{"compound": "La4BiTe2Se", "space_group": "P2/m", "method": "r2SCAN+rVV10", "bulk modulus [GPa]": 61}
{"compound": "hexagonal SrAu6Ga4", "space_group": "P-6m2", "method": "DFT-r2SCAN", "bulk modulus [GPa]": 102}
{"compound": "tetragonal Nb3Mo2Rh", "space_group": "P4/mmm", "method": "DFT-r2SCAN", "bulk modulus [GPa]": 226}
{"compound": "monoclinic BaSrSn4", "space_group": "P2/m", "method": "DFT-r2SCAN", "bulk modulus [GPa]": 38}
{"compound": "Hf4RhGa", "space_group": "I422", "method": "DFT-r2SCAN", "bulk modulus [GPa]": 139}
{"compound": "monoclinic V2WPt8", "space_group": "C2/m", "method": "DFT-r2SCAN", "bulk modulus [GPa]": 261}
{"compound": "tetragonal TaNi4P2", "space_group": "P42/mnm", "method": "DFT-r2SCAN", "bulk modulus [GPa]": 236}
{"compound": "orthorhombic Sr3Al2Ge3", "space_group": "Cmcm", "method": "DFT-r2SCAN", "bulk modulus [GPa]": 42}
{"compound": "Tl2CeI6", "space_group": "R-3", "method": "r2SCAN+rVV10", "bulk modulus [GPa]": 12}
{"compound": "monoclinic AgBSe2", "space_group": "P21", "method": "r2SCAN+rVV10", "bulk modulus [GPa]": 27}
{"compound": "monoclinic Li8Bi2PdO10", "space_group": "C2/m", "method": "DFT-r2SCAN", "bulk modulus [GPa]": 82}
{"compound": "tetragonal VPd3Cu2", "space_group": "P4/mmm", "method": "DFT-r2SCAN", "bulk modulus [GPa]": 170}
{"compound": "cubic CaAg3O4", "space_group": "Pm-3n", "method": "DFT-r2SCAN", "bulk modulus [GPa]": 136}
{"compound": "hexagonal NdMgPt", "space_group": "P-62m", "method": "DFT-r2SCAN", "bulk modulus [GPa]": 83}
{"compound": "tetragonal Fe4Ir2AlSi", "space_group": "P-4m2", "method": "DFT-r2SCAN", "bulk modulus [GPa]": 207}
{"compound": "orthorhombic Ta3SiTe6", "space_group": "Pnma", "method": "r2SCAN+rVV10", "bulk modulus [GPa]": 41}
{"compound": "orthorhombic SrIr5Zn7", "space_group": "Imm2", "method": "DFT-r2SCAN", "bulk modulus [GPa]": 147}
{"compound": "rhombohedral Sc4RhPd2", "space_group": "R-3m", "method": "DFT-r2SCAN", "bulk modulus [GPa]": 101}
{"compound": "hexagonal Sr3CoN3", "space_group": "P63/m", "method": "DFT-r2SCAN", "bulk modulus [GPa]": 62}
{"compound": "cubic Ni2ZnIn", "space_group": "Fm-3m", "method": "DFT-r2SCAN", "bulk modulus [GPa]": 151}
{"compound": "tetragonal SrIrN", "space_group": "P42/mmc", "method": "DFT-r2SCAN", "bulk modulus [GPa]": 120}
{"compound": "tetragonal Mg14InGa", "space_group": "P4/mmm", "method": "DFT-r2SCAN", "bulk modulus [GPa]": 42}
{"compound": "2H-WS2", "space_group": "P63/mmc", "observed": "bulk modulus 61 GPa", "method": "r2SCAN+rVV10", "bulk modulus [GPa]": 58}
{"compound": "rhombohedral Sr6YSc(BO3)6", "space_group": "R-3", "method": "DFT-r2SCAN", "bulk modulus [GPa]": 78}
{"compound": "cubic BaCa3", "space_group": "Fm-3m", "method": "DFT-r2SCAN", "bulk modulus [GPa]": 14}
{"compound": "tetragonal Hf2Zr3Zn", "space_group": "P4/mmm", "method": "DFT-r2SCAN", "bulk modulus [GPa]": 100}
{"compound": "Ba3InP3", "space_group": "Cmce", "method": "r2SCAN+rVV10", "bulk modulus [GPa]": 44}
{"compound": "tetragonal Ba3Rh4Ge16", "space_group": "I4/mmm", "method": "DFT-r2SCAN", "bulk modulus [GPa]": 86}
{"compound": "hexagonal Ta2Fe3Ge", "space_group": "P63/mmc", "method": "DFT-r2SCAN", "bulk modulus [GPa]": 191}
{"compound": "tetragonal Hf2TiGa2", "space_group": "P4/mbm", "method": "DFT-r2SCAN", "bulk modulus [GPa]": 128}
{"compound": "rhombohedral Ca3La2", "space_group": "R-3m", "method": "DFT-r2SCAN", "bulk modulus [GPa]": 20}
{"compound": "rhombohedral Y8ZnP3Te4", "space_group": "R-3m", "method": "r2SCAN+rVV10", "bulk modulus [GPa]": 73}